We ran r2SCAN+rVV10 on one N2 molecule in non-crystalline SiOₓ of composition x = 1.75 (Si₄₀O₇₀ cell) (min.-energy site, 1 cell, d(center–nearest atom) = 3.17 Å in pristine glass, min. contact d(N···O) = 3.17 Å) (remark: not checked against measurements; the glass is a bond-switching model) and found that its binding energy of the dissolved species in the host (free gas as zero, negative if bound) is -0.32 eV and its ZPE correction to the solution energy is 0.02 eV.
When an interstitial Y atom in phosphosilicate glass with P/Si ratio 1/8 (in charge state +3, EF = (E_VBM + E_CBM)/2, averaged over the most favourable site per cell) is calculated with r2SCAN+rVV10 on r2SCAN geometries (remark: not checked against measurements; the glass is a bond-switching model), the E_sol vs. bulk Y is -0.89 eV and the solution energy relative to a free Y atom is -5.22 eV.